low-density a-InGaZnO4 (ρ = 5.53 g/cm³), O atom (bonded to 4 In at 2.05 to 2.25 Å), quenched structure 5, no defects by LAK on r²SCAN geometries (remark: such values missed their lab check; a learned potential made the glass) -> ¹⁷O QCC (C_Q) -1.37 MHz